Computed values

| Formula | Space group | Case | Method | Remark | Result |
|---|---|---|---|---|---|
| m-zirconium(IV) oxide | - | defect pair of a F interstitial and a H interstitial | HSE06 | F_i–H_i can rearrange into a lower defect | net spin moment (charge +1) 1 μB; net spin moment (charge 0) 0 μB; net spin moment (charge -2) 0 μB |
| rutile tin(IV) oxide | - | defect pair of O-site F and an O vacancy defect | HSE06 | - | net spin moment (charge +3) 0 μB; net spin moment (charge +1) 0 μB |
| zincblende cadmium(II) telluride | - | defect pair of Cd-site Na and Te-site P | HSE06 | the host may rearrange around Na_Cd–P_Te(0); a lower state of Na_Cd–P_Te(0) may be missing | net spin moment (charge 0) 0 μB |
| HfO2 | Pca21 | vacancy of Hf next to interstitial H | HSE06 | v_Hf–H_i(-5) may not be converged | net spin moment (charge -5) 0 μB |
| alpha-aluminum(III) oxide | - | defect pair of O-site Cl and Al-site Ga | HSE06 | - | net spin moment (charge +2) 1 μB; net spin moment (charge +1) 0 μB; net spin moment (charge -1) 0 μB |
| alpha-quartz silicon(IV) oxide | P3$_2$21, no. 154 | defect pair of O-site S and an O self-interstitial | HSE06 | S_O–O_i(+2) has rearranged away from the named sites; the host may rearrange around S_O–O_i(+2) | net spin moment (charge +2) 0 μB |
| 2H-WSe2 | P63/mmc | Cl on Se's site next to Ta on W's site | HSE06 | - | net spin moment (charge 0) 0 μB |
| wurtzite gallium mononitride | P6$_3$mc, no. 186 | defect pair of Ga-site Ca and N-site S | HSE06 | - | net spin moment (charge +1) 1 μB; net spin moment (charge 0) 0 μB |
| zincblende gallium(III) antimonide | F$\bar{4}$3m, no. 216 | defect pair of Ga-site Be and a Ga vacancy defect | HSE06 | - | net spin moment (charge -3) 1 μB |
| CuAu-I ordered In$_{0.5}$Ga$_{0.5}$As | P$\bar{4}$m2, no. 115 | defect pair of In-site Sn and an In vacancy defect, alloy in an ordered configuration | HSE06 | Sn_In–v_In can rearrange into a lower defect | net spin moment (charge 0) 2 μB; net spin moment (charge -1) 1 μB; net spin moment (charge -2) 0 μB |
| hexagonal La2O3 | P-3m1 | Y on La's site next to a vacancy of La | HSE06 | the host may rearrange around Y_La–v_La(-1) | net spin moment (charge -1) 0 μB |
| wurtzite AlN | P63mc | Ca on Al's site next to interstitial H | HSE06 | - | net spin moment (charge +1) 1 μB; net spin moment (charge 0) 0 μB; net spin moment (charge -2) 0 μB |
| bixbyite In2O3 | Ia-3 | C on O's site next to Ge on In's site | HSE06 | the host may rearrange around C_O–Ge_In(+7); C_O–Ge_In(+7) may not be converged | net spin moment (charge +7) 0 μB |
| cubic ceric oxide | - | O vacancy defect | HSE06 | a lower state of v_O(0) may be missing | net spin moment (charge 0) 2 μB |
| ordered Hf$_{0.5}$Zr$_{0.5}$O$_2$ | Pc, no. 7 | defect pair of Hf-site Al and Hf-site Sc, alloy in an ordered configuration | HSE06 | - | net spin moment (charge -2) 0 μB |
| diamond cubic elemental silicon | - | defect pair of substitutional Sn and a Si self-interstitial | HSE06 | - | net spin moment (charge +2) 0 μB; net spin moment (charge 0) 0 μB; net spin moment (charge -1) 1 μB |
| InGaZnO4 | P2/m | Al on Ga's site next to a vacancy of In, an ordered alloy | HSE06 | Al_Ga–v_In(-2) can rearrange into a lower defect; Al_Ga–v_In can rearrange into a lower defect | net spin moment (charge -2) 1 μB |
| zinc-blende SiGe | F-43m | B on Ge's site, an ordered alloy | HSE06 | - | net spin moment (charge -1) 0 μB |
| beta-Ga2O3 | C2/m | Al on Ga's site next to a vacancy of Ga | HSE06 | the host may rearrange around Al_Ga–v_Ga(-2); Al_Ga–v_Ga can rearrange into a lower defect | net spin moment (charge -2) 1 μB |
| zincblende gallium monoarsenide | - | defect pair of a Ga antisite on the As site and As-site N | HSE06 | another spin is within 0.1 eV | net spin moment (charge 0) 2 μB |
| β-trisilicon tetranitride | - | defect pair of Si-site B and a N vacancy defect | HSE06 | B_Si–v_N(-2) has rearranged away from the named sites | net spin moment (charge -2) 0 μB |
| anatase TiO2 | I41/amd | F on O's site next to Nb on Ti's site | HSE06 | - | net spin moment (charge +2) 0 μB |
| zincblende indium monophosphide | - | defect pair of P-site O and In-site Sn | HSE06 | - | net spin moment (charge +2) 0 μB; net spin moment (charge 0) 0 μB |
| 2H-WS2 | P63/mmc | Cl on S's site next to Mo on W's site | HSE06 | - | net spin moment (charge +1) 0 μB; net spin moment (charge 0) 1 μB |
| C-type yttrium sesquioxide | - | defect pair of O-site F and an Y vacancy defect | HSE06 | the host may rearrange around F_O–v_Y(+1) | net spin moment (charge +1) 1 μB |
| 4H-carborundum | P6$_3$mc, no. 186 | defect pair of C-site B and C-site F | HSE06 | - | net spin moment (charge +2) 0 μB; net spin moment (charge 0) 0 μB |
| diamond-cubic Ge | Fd-3m | S on Ge's site next to interstitial H | HSE06 | - | net spin moment (charge +1) 0 μB |
| Cu2O | Pn-3m | Cl on O's site next to a vacancy of Cu | HSE06 | - | net spin moment (charge 0) 0 μB; net spin moment (charge -1) 1 μB |
| wurtzite zinc monoxide | P6$_3$mc, no. 186 | defect pair of O-site F and O-site S | HSE06 | - | net spin moment (charge +1) 0 μB |